At the r²SCAN level, elemental erbium [P63/mmc] (remark: 4f moments left out) shows a spin moment at the Er site of 0.34 Bohr magnetons. Experiment gives it an ordered moment of 9 μB (hcp, for Er, neutron diffraction).